Simulation summary

PBEsol on HSE06 geometries predicts that the (Zr_Y + V_Y) complex in cubic Y2O3 (Ia-3) (charge -1, spin 1/2, on the Y site with 6 O at a mean 2.28 Å and the Y site with 6 O at a mean 2.28 Å, about C1 symmetry, nucleus: Y with 6 O at 2.23 to 2.32 Å, 2.3 Å from the atom with the most spin) (remark: this charge is never the stable one; the isotropic part lacks core polarization) has an isotropic HFCC of ⁸⁹Y of 5.42 MHz and an axial component b of the ⁸⁹Y hyperfine tensor (where A∥ = a + 2b) of -0.43 MHz.

r2SCAN on HSE06 geometries gives the (Y_Al + Zn_Al) complex in alpha-Al2O3 (R-3c) (charge +2, spin 3/2, about C1 symmetry, nucleus: Y with 8 O at 2.07 to 3.02 Å, part of the defect, 3.04 Å from the atom with the most spin) (remark: the ground state is unsure; the isotropic part lacks core polarization) an isotropic HFCC of ⁸⁹Y of -5.13 MHz and an axial component b of the ⁸⁹Y hyperfine tensor (where A∥ = a + 2b) of -1.19 MHz.